Compound  System  Functional  Remark  Result
NH/TiN(111) (1 ML, bulk-continuation N sites)  O atom (bonded to H and C; accepting an H bond from N, donating an H bond to O) of intact adsorbed hexafluoroacetylacetone (enol), adsorption density 1.08 nm⁻²  RPBE ΔSCF on r2SCAN+rVV10 geometries  its lab check passed, but had no case like this; an idealized termination; a bond of the surface opens  core-level O 1s binding energy (from the Fermi level, calibrated to one measured line) 533.44 eV
β-ZrF4(100) with one added ZrF4 unit  reaction Zr(THF)2* + 4 F* → ZrF4(THF)2(g) at the added Zr atom (originally bonded to 6 F), 1.54 nm² cell  RPBE//r2SCAN+rVV10  not checked against measurements; a state may be metastable  desorption energy of the etch product -0.58 eV